DFT (r2SCAN) predicts that Ni substituting for Mo in TaMoN (P4/nmm) (1 in 8) has a lattice constant a of 3.056 Å, a lattice constant c of 7.831 Å and a change in volume per atom of -1.155 %.

DFT (r2SCAN) predicts that Pd substituting for B (PdB) in cubic BAs (1/27 substitution) has a lattice constant a of 4.817 Å, a mean distance from the doped site to its 4 nearest neighbours of 2.313 Å and a change in volume per atom of 2.099 %.

DFT (r2SCAN) gives Lu substituting for Y (LuY) (next to 4 P) in As1 P2 Y4 (No. 11) (1/16 substitution) a lattice constant a of 3.980 Å, a lattice constant b of 13.26 Å, a lattice constant c of 6.802 Å, a mean distance from the doped site to its 4 nearest neighbours of 2.736 Å and a change in volume per atom of -0.513 %.

hybrid DFT (HSE06) predicts that Te substituting for Br (TeBr) (site 4 of 5) in Br10 Ni1 Y6 (No. 2) (1/20 substitution) has a lattice constant a of 7.335 Å, a lattice constant b of 9.063 Å, a lattice constant c of 9.187 Å, a mean distance from the doped site to its 2 nearest neighbours of 2.874 Å and a change in volume per atom of 0.455 %.

r2SCAN+D3(BJ) gives ordered MoS1.5Se0.5 (No. 187) a lattice constant a of 3.200 Å and a lattice constant c of 25.02 Å.

DFT-PBEsol predicts that t-HfO2 has a lattice constant a of 3.567 Å and a lattice constant c of 5.166 Å.

hybrid DFT (HSE06) gives Cl substituting for S (ClS) (site 2 of 3) in In1 P1 S3 Se1 (No. 1) (1/18 substitution) a lattice constant a of 5.799 Å, a lattice constant b of 6.029 Å, a lattice constant c of 6.280 Å and a change in volume per atom of 2.293 %.

DFT (r2SCAN) gives Mg2 Rh3 Si1 (No. 65) a lattice constant a of 4.239 Å, a lattice constant b of 12.73 Å and a lattice constant c of 6.126 Å.